Calculated properties

According to scalar-relativistic CCSD(T), an isolated pair of neutral Se and Sr atoms (lowest electronic state found, head-on collision, by centre-of-mass energy) (remark: not checked against measurements) has a distance of closest approach at 3000 eV of 0.4379 angstrom.
At the scalar-relativistic PBE0 level, an isolated pair of neutral Cu and Ru atoms (lowest electronic state found, head-on collision, by centre-of-mass energy) (remark: not checked against measurements) shows a distance of closest approach at 1 eV of 1.823 angstrom, a distance of closest approach at 3 eV of 1.714 angstrom, a distance of closest approach at 10 eV of 1.523 angstrom, a distance of closest approach at 30 eV of 1.293 angstrom, a distance of closest approach at 100 eV of 1.041 angstrom and a distance of closest approach at 300 eV of 0.817 angstrom.
At the scalar-relativistic Hartree-Fock level, an isolated system of one neutral lithium atom and one neutral krypton atom (head-on impact, CM-frame energies, lowest electronic state obtained) (remark: not checked against measurements) shows a distance of closest approach at 1 eV of 2.023 angstrom, a distance of closest approach at 3 eV of 1.692 angstrom, a distance of closest approach at 10 eV of 1.360 angstrom, a distance of closest approach at 30 eV of 1.048 angstrom, a distance of closest approach at 100 eV of 0.713 angstrom and a distance of closest approach at 300 eV of 0.4897 angstrom.
According to scalar-relativistic r²SCAN, an isolated system of one neutral cadmium atom and one neutral hafnium atom (head-on impact, CM-frame energies, lowest electronic state obtained) (remark: not checked against measurements; lacks spin-orbit coupling, which matters here) has a distance of closest approach at 1 eV of 2.310 angstrom, a distance of closest approach at 3 eV of 2.095 angstrom, a distance of closest approach at 10 eV of 1.793 angstrom, a distance of closest approach at 30 eV of 1.507 angstrom and a distance of closest approach at 100 eV of 1.210 angstrom.
At the scalar-relativistic Hartree-Fock level, an isolated system of one neutral beryllium atom and one neutral oxygen atom (head-on impact, CM-frame energies, lowest electronic state obtained) (remark: not checked against measurements) shows a distance of closest approach at 1000 eV of 0.1803 angstrom and a distance of closest approach at 3000 eV of 0.0913 angstrom.
At the scalar-relativistic LDA level, an isolated system of one neutral beryllium atom and one neutral gallium atom (head-on impact, CM-frame energies, lowest electronic state obtained) (remark: not checked against measurements) shows a distance of closest approach at 1000 eV of 0.3021 angstrom and a distance of closest approach at 3000 eV of 0.1834 angstrom.
At the scalar-relativistic r²SCAN level, an isolated pair of neutral P and Cl atoms (lowest electronic state found, head-on collision, by centre-of-mass energy) (remark: not checked against measurements) shows a distance of closest approach at 1 eV of 1.551 angstrom, a distance of closest approach at 3 eV of 1.492 angstrom, a distance of closest approach at 10 eV of 1.362 angstrom, a distance of closest approach at 30 eV of 1.182 angstrom, a distance of closest approach at 100 eV of 0.925 angstrom and a distance of closest approach at 300 eV of 0.651 angstrom.
At the scalar-relativistic LDA level, an isolated system of one neutral selenium atom and one neutral rhodium atom (head-on impact, CM-frame energies, lowest electronic state obtained) (remark: not checked against measurements) shows a distance of closest approach at 1 eV of 1.664 angstrom, a distance of closest approach at 3 eV of 1.615 angstrom, a distance of closest approach at 10 eV of 1.499 angstrom, a distance of closest approach at 30 eV of 1.332 angstrom, a distance of closest approach at 100 eV of 1.103 angstrom and a distance of closest approach at 300 eV of 0.879 angstrom.